Computed values

With ωB97M-V//PBE0-D3(BJ), we obtain for the gas-phase reaction Ta(NtBu)(NEtMe)3 → Ta(NtBu)H(NEtMe)2 + MeN=CHMe (remark: not checked against measurements) an activation enthalpy at 298 K (one step) of 180.7 kJ/mol, a Gibbs energy of activation at 298 K and 1 bar (one step) of 184 kJ/mol, a Gibbs energy of activation at 500 K and 1 bar (one step) of 185 kJ/mol and a Gibbs energy of activation at 700 K and 1 bar (one step) of 185 kJ/mol.
With r²SCAN-D4//PBE0-D3(BJ), we obtain for the gas-phase reaction Al(C2H5)2(dmap) → Al(CH3N(CH2)CH2CH(CH3)O)(C2H5) + C2H6 (dmap: 1-dimethylamino-2-propoxide) (remark: the same calculation in ωB97M-V missed its lab check on main-group barriers) an activation enthalpy at 298 K (one step) of 206.2 kJ/mol.
With CCSD(T)//PBE0-D3(BJ), we obtain for the gas-phase reaction Ti(OEt)4 → Ti(OH)(OEt)3 + C2H4 (remark: not checked against measurements) an activation enthalpy at 298 K (one step) of 263.2 kJ/mol.
Calculations on the gas-phase protolysis Mo(CH2CHCH2)Cp(CO)2 + CH3OH → Mo(CH3O)Cp(CO)2 + CH3CHCH2 with PBE0-D3(BJ)//ωB97X-D3(BJ) (remark: the same calculation in ωB97M-V missed its lab check on activation energies; part of the path wasn't followed, so the barrier may be higher) yield an activation enthalpy at 298 K (from separated reactants, singlet path) of 84.9 kJ/mol.
With CCSD(T)//PBE0-D3(BJ), we obtain for the gas-phase reaction SiH3(NiPr2) + HF → SiH3F + HNiPr2 (remark: not checked against measurements; the barrier from the reactants' complex may be much higher) an activation enthalpy at 298 K (one step, from separated reactants) of 14.2 kJ/mol.
With PBE0-D3(BJ)//ωB97X-D3(BJ), we obtain for the protolytic elimination of HCl from RhCl(CO)2 + H2O2 to form Rh(OOH)(CO)2 in the gas phase (remark: the same calculation in ωB97M-V missed its lab check on activation energies; the saddle lies below the separated products) an activation enthalpy at 298 K (from separated reactants, singlet path) of 15.3 kJ/mol.
With r²SCAN-D4//PBE0-D3(BJ), we obtain for the gas-phase reaction SeH(NiPr2) → SeH(NHiPr) + propene (remark: not checked against measurements) an activation enthalpy at 298 K (one step) of 231.6 kJ/mol.
Calculations on the bimolecular gas-phase O-transfer step from MoO2I2 + CO to MoOI2 + CO2 with r²SCAN-D4//ωB97X-D3(BJ) (remark: the same calculation in ωB97M-V missed its lab check on activation energies) yield an activation enthalpy at 298 K (from separated reactants, singlet path) of 88.6 kJ/mol.
With PW6B95-D3(BJ)//ωB97X-D3(BJ), we obtain for the gas-phase ligand-exchange reaction SiCl4 + BH3 → SiHCl3 + BH2Cl (remark: not checked against measurements) an activation enthalpy at 298 K (from separated reactants, singlet path) of 43.9 kJ/mol.
With ωB97M(2)//PBE0-D3(BJ), we obtain for the gas-phase reaction AlEt2Cl + HF → AlEtFCl + C2H6 (remark: not checked against measurements; the reactants first form a complex; the barrier from the reactants' complex may be much higher) an activation enthalpy at 298 K (one step, from separated reactants) of -16.6 kJ/mol.
With ωB97M(2)//PBE0-D3(BJ), we obtain for the gas-phase reaction InMe3 + HF → InMe2F + CH4 (remark: not checked against measurements; the barrier from the reactants' complex may be much higher) an activation enthalpy at 298 K (one step, from separated reactants) of 4.9 kJ/mol.
Calculations on the gas-phase reaction MoOF4 + Si(OOH)(OSiH3)3 → MoO(OOSi(OSiH3)3)F3 + HF (second reactant: a molecular model of a hydroperoxide; surface modeled: silica) with PW6B95-D3(BJ)//ωB97X-D3(BJ) (remark: not checked against measurements; another of the model's groups binds in the highest saddle, which may lie too low) yield an activation enthalpy at 298 K (from separated reactants, singlet path) of 19.9 kJ/mol.